Simulation summary

Within DFT-r2SCAN, Y$_2$Cu$_6$Zn$_{11}$ in R-3m is found to have a ρ$_{calc}$ of 7.63 g/cm³, an energy relative to the most stable decomposition products of 24 meV atom⁻¹, an energy of cohesion of 2.76 eV/atom and a DOS(E$_F$) of 0.34 per eV per atom.
Zr4ON4 in I4/m was studied in DFT-r2SCAN, where its ρ$_{calc}$ equals 6.27 g/cm³, its energy relative to the most stable decomposition products equals 77 meV atom⁻¹, its energy of cohesion equals 7.09 eV/atom and its DOS(E$_F$) equals 0.22 per eV per atom.